DFT results

Compound  Space group  Method  Reflectance (450 nm) [%]  Reflectance (550 nm) [%]  Reflectance (633 nm) [%]  Reflectance (650 nm) [%]
AcMgZn2In  I-4m2, No. 119  r2SCAN  55  55  54  54
BaMg3Rh  Pm-3m  r2SCAN  44  45  39  39
BaMgAg4In2  R-3m, No. 166  r2SCAN  55  53  71  72
YGe  Pnma  r2SCAN  46  44  40  40
Ca2IrPdP2  Pmc21, No. 26  r2SCAN  43  43  43  44
NiRu2Al3  P4/mmm, No. 123  r2SCAN  42  42  46  47
CaLa2Ag3  P4/mmm, No. 123  r2SCAN  42  52  55  56
Sc3Cu8Zn  R3m, No. 160  r2SCAN  51  59  58  58
Ti3Pd12Zn  P4/mmm, No. 123  r2SCAN  61  64  68  68
Mg4PdPt5  Pmmm  r2SCAN  56  61  61  61
Hf2Pt9Sn  P4/mmm, No. 123  r2SCAN  59  59  55  55
Fe6IrSi  P4/mmm, No. 123  r2SCAN  54  58  62  62
Y2MgCu3  P-3m1, No. 164  r2SCAN  33  50  57  57
ZrPd6Au  P4/mmm, No. 123  r2SCAN  62  58  55  55
Cs2HgCl  Cmcm, No. 63  r2SCAN+rVV10  6  11  18  18
FeNi2Ir  Pmmn  r2SCAN  67  66  63  63
Hf2Bi  C2/m, No. 12  r2SCAN  50  54  55  55
SrCu2Al3  Cmcm, No. 63  r2SCAN  60  59  57  57
La3Rh4Si2  C2/m  r2SCAN  51  54  54  54
BaZrAs2  R3m, No. 160  r2SCAN+rVV10  32  28  37  40
Au4GeBi5  C2/m, No. 12  r2SCAN+rVV10  66  71  74  74
La6AuIn  I4/mmm, No. 139  r2SCAN  66  70  69  69
SrPdPtGa2  P4/nmm  r2SCAN  54  65  66  66
PdPtZn2  Fm-3m, No. 225  r2SCAN  51  51  58  59